Computed values

Crystal	Case	Theory	Remark	Ionisation energy [eV]
MoTe2	2D sheet, 2L, θ = 180°, Te atop Te	LDA	-	5.10
ordered In0.5Ga0.5S	2D sheet	PBE+D3(BJ)	doubtful	6.19
PtO2	sheet, two layers, parallel, O over O	vdW-DF-C09	-	7.03
InS	2D sheet, parallel bilayer, S-on-S stacking	HSE06	-	6.71
BiSbTe3	2D sheet, 2L, θ = 180°, Te aligned over a deeper Te atom	HSEsol	doubtful	5.02
GaSe	sheet, two layers, parallel, Se over Se	HSE06	-	6.07
MoSTe	sheet, two layers, parallel, Te over a hollow	PBE+D3(BJ)	doubtful	5.88
AsBrZr	2D sheet, 2L, θ = 180°, As atop Br	PBE+D3(BJ)	doubtful	4.80
MoS2	2D sheet, bilayer, 180° twist, S above a hollow site	vdW-DF-cx	-	5.50
WSeTe	sheet, two layers, turned 180°, Te over W	SCAN	doubtful	5.48
WSSe	sheet, two layers, parallel, Se over W	PBE	doubtful	5.67
Bi2Te3	2D sheet, 2L, θ = 180°, Te aligned over a deeper Te atom	PBE+D3(BJ)	doubtful	4.93